According to r²SCAN+rVV10, NaAsSeS (Cc, monoclinic) has a ρ_calc of 3.58 g/cc, an energy relative to the most stable decomposition products of -15 meV per atom and an E_coh of 3.19 eV/atom.

According to our DFT code (r²SCAN), MoS2 doped with tantalum (10^18.5 cm⁻³) and oxygen (10^16.6 cm⁻³) and annealed at 600 °C following growth at 600 °C in 10^−4 bar of hydrogen with anion share 1 (remark: hydrogen from H2 or its compound with the anion, whichever gives it the lower chemical potential) has a log10 hole carrier concentration (cm-3) of 18.02, an acceptor ionization energy of 0.0980 eV and a chemical-potential supersaturation of 0.0941 eV.

According to DFT-r2SCAN, a (121) slab of Tm3Cu4Ge4 (Immm, orthorhombic) (remark: on (121), nearest to Cu and Ge) has a dissociative chemisorption energy of NH3 with fragments on neighbouring sites at the r²SCAN level of -0.93 eV.

At the VASP (PBE-TS) level, AlAsO4 in the laumontite (LAU) framework at 3 bar and 380 K (5% Cl2 in N2) shows a selectivity α of 238.